Simulation summary

| Compound | Symmetry | System | experimental value | Theory | Remark | Result |
|---|---|---|---|---|---|---|
| C4H21NO6 | P21/m | at 1 GPa | - | rVV10 | - | calculated direct band gap 4.490 eV |
| rhombohedral Al2AsIn4P3Sb2 | R3 | ε_biax = -1.5% in the (10-10) plane | - | GW (G₀W₀@r2SCAN) | - | calculated direct band gap 0.534 eV |
| orthorhombic AsIrTe | Pca21 | -2.25% uniaxial strain parallel to [010] | - | HSE | - | calculated direct band gap 1.829 eV; median energy of optical transitions 4.665 eV; strain energy 10.10 meV per atom; uniaxial normal stress (compression negative) -7.404 GPa |
| NaLiZnO2 | P3m1 | -2.4% uniaxial strain along [0001] | - | HSEsol | - | calculated direct band gap 3.312 eV; hole effective mass (harmonic mean over directions) 1.116 m_0 |
| rutile GeO2 | - | [100] axis strained by +1%, remaining dimensions unchanged | unstrained GeO2 (rutile, P42/mnm): band gap = 4.68 eV | PBE0@PBE | - | calculated direct band gap 4.066 eV |
| monoclinic InLaN8Sc6 | C2/m | - | - | HSE | - | calculated direct band gap 0.661 eV |
| cubic ordered Al0.75In0.25N | Pm-3m | - | - | DFT-LDA | - | calculated direct band gap 3.154 eV |
| orthorhombic Ge2PbSSe2 | Imm2 | - | - | optB88-vdW | - | calculated direct band gap 0.366 eV |
| monoclinic ordered YSc0.5Al0.5N2 | C2/m | +2% uniaxial strain parallel to [010] | - | DFT-LDA | doubtful: the gap is so narrow that the bands may be crossed or inverted | calculated direct band gap 1.119 eV |
| alpha-CF4 | - | pressure: 3 GPa | - | HSE06+D3 | - | calculated direct band gap 12.52 eV |
| tetragonal Al2CuPSe2 | I-4m2 | at the lattice parameters of CuAl2PTe2 | - | HSE | - | calculated direct band gap 1.654 eV |
| trigonal At2Ca | P-3m1 | ε_biax = +1% in the (0001) plane | - | r2SCAN+rVV10 | - | calculated direct band gap 3.428 eV |